Calculated properties

Q: What does DFT-r2SCAN give for Sc incorporated on the Au sublattice (Sc_Au) in fluorite-type Al2Au (substituted fraction x = 1/16) (remark: doubtful)?
A: The substitution energy E_sub is 2.7 eV.

Q: What does DFT-PBEsol give for Si8C2Sn3Ge3 in C2?
A: The density of states N(E) averaged over approximately EF ± 0.4 eV is 0.144 states/eV per atom and the energy of mixing ΔE_mix (reference states: Si4CGe3 and Si4CSn3, both in space group Pmm2) is 18.12 meV per atom.

Task: estimate the optB88-vdW result for an AlLuSi(110) slab in Cmcm (t_film = 14.7 Å).
Answer: work function 4.1 eV

Task: estimate the DFT-r2SCAN result for a neutral Zn vacancy in MgZn3Se4 in P-43m (32-atom cell).
Answer: average nearest-neighbor outward relaxation at the defect site -0.066 Å and maximum host-atom displacement 0.119 Å

Q: What does DFT-PBEsol give for GaKPo2 in I4/mcm?
A: The mean atomic volume is 33 Å³/atom.

Task: estimate the DFT-HSE06 result for CsHO in Cmc21.
Answer: lattice constant a 4.402 Å, lattice parameter b 11.70 Å, lattice constant c 4.511 Å, density 4.287 g/cm^3, average nearest-neighbor distance 1.653 Å and mean bond length at the Cs site for 11-fold coordination 3.201 Å

Task: estimate the PET-OMat-S (machine-learned potential) result for a Co2BaF6(11-20) slab in P-31m (t_film = 8.0 Å).
Answer: surface formation energy 0.5 J/m^2

Task: estimate the EAM (force field) result for CoTa5 in Cmmm.
Answer: mean atomic volume 17 Å³/atom

Task: estimate the SCAN+rVV10 result for PtMoHf2Si2 in Pmc21.
Answer: density of states N(E) averaged over approximately EF ± 0.4 eV 0.627 states/eV per atom

Task: estimate the AM05 result for a neutral Fe-on-La antisite defect (Fe_La) in ZnFeLa2O6 in R-3 (40 atoms per supercell).
Answer: density of states N(E) averaged over approximately EF ± 0.4 eV 0.429 states/eV per atom, spin polarization P close to the Fermi level -77.91 %, total magnetic moment per cell 12.96 μ_B and largest local spin magnetic moment μ_spin 3.809 μ_B

Q: What does DFT-r2SCAN give for MnTi2Zr in P4/mmm?
A: The mean atomic volume is 17 Å³/atom.

Q: What does DFT-HSE06 give for an AuScBaS3(110) slab in Cmcm (t_film = 3.8 Å)?
A: The computed band-gap energy is 2.6 eV.

Q: What does DFT (LDA) give for a slab cut parallel to the (10-10) plane of NiCoGe (around 11 Å in thickness, indices relative to the ordered structure's axes)?
A: The density of states N(E) averaged over approximately EF ± 0.2 eV is 1.121 states/eV per atom, the spin polarization P close to the Fermi level is -29.58 % and the largest local spin magnetic moment μ_spin is 0.987 μ_B.

Q: What does DFT (LDA) give for SrBaTe2 in R3m?
A: The effective mass of electrons is 0.49 m_e.

Task: estimate the DFT-HSE06 result for Ge3Sn2Pb3 in Fmm2 (remark: doubtful: it includes the strain energy of another functional's geometry).
Answer: energy of mixing ΔE_mix (reference states: Ge3Sn5 and Ge3Pb5, both in space group Fmm2) 18.92 meV per atom

Q: What does DFT (LDA) give for a 2D slab of V2MgO2F8 in C2/m (1-layer-thick film)?
A: The IP is 10.0 eV.

Task: estimate the DFT-HSE06 result for AlGaInP3 in Cmc21.
Answer: computed Eg^dir 2.217 eV

Task: estimate the DD-RSH-CAM result for W incorporated on the Ga sublattice (W_Ga) in α-Ga2O3 (substituted fraction x = 1/16).
Answer: computed maximum gap around the Fermi energy 3.776 eV, computed highest occupied to lowest unoccupied eigenvalue gap 2.088 eV, total magnetic moment per cell 3 μ_B and largest local spin magnetic moment μ_spin 1.726 μ_B
Experiment gives undoped Ga2O3 (α, corundum, R-3c) a band gap of 5.1 eV.

Q: What does DFT-HSE06 give for a BiFeO4(110) slab in I41md (t_film = 9.7 Å)?
A: The computed band-gap energy is 0.8 eV.

Q: What does r2SCAN+SOC give for a Pt4YGe(001) slab in Pmma (t_film = 20.5 Å)?
A: The density of states N(E) averaged over approximately EF ± 0.2 eV is 0.355 states/eV per atom.

Task: estimate the DFT-r2SCAN result for a neutral Ga-on-La antisite in La2Ni4InGa3 in P-4m2 (30-atom cell).
Answer: density of states N(E) averaged over approximately EF ± 0.4 eV 0.677 states/eV per atom

Task: estimate the HISS result for BiTi2Hf2Sb in I4mm.
Answer: density of states N(E) averaged over approximately EF ± 0.2 eV 0.435 states/eV per atom

Task: estimate the DFT-HSE06 result for a slab cut parallel to the (100) plane of CdK2SiTe4 (film thickness ~13 Å, plane indexed on the ordered lattice, S replacing the outermost Te atoms).
Answer: electron affinity (EA) 3.2 eV

Task: estimate the DFT-PBEsol result for the (100) surface of Sr2MnTeO6 in I4/m (5.6 Å film) (remark: not the ground state).
Answer: electron affinity (EA) 4.0 eV